First-principles data

AgGe2As3 (space group Cc, #9), point defect Se(As) (site 1 of 3), 1 in 18 | r2SCAN meta-GGA | lattice constant a: 7.011 Å | lattice parameter b: 12.34 Å | c: 7.051 Å | average of the 4 shortest interatomic distances from the doping site: 2.605 Å | ΔV_atom/V_atom: 0.960 %
Co3PdNi2 (space group P-6m2, #187) | r2SCAN meta-GGA | lattice constant a: 2.545 Å | c: 12.29 Å
Sr4SSe3 (space group P2/c, #13) | r2SCAN meta-GGA | lattice constant a: 7.615 Å | lattice parameter b: 8.794 Å | c: 7.612 Å
β-molybdenum disilicide, point defect Se(Mo), 1 in 9 | r2SCAN meta-GGA | lattice constant a: 4.659 Å | c: 6.562 Å | ΔV_atom/V_atom: 2.828 %